Calculated properties

Crystal  Space group  Method  ρ_calc [g/cm3]  Decomposition energy ΔEd (compound minus competing phases) [meV/atom]  Atomization energy per atom [eV/atom]  Total density of states (TDOS) at EF [per eV per atom]  experimental value
FeSi  P2₁/c, no. 14  DFT (r2SCAN)  6.43  24  4.92  0.35  FeSi (P213): density = 6.1 g/cm³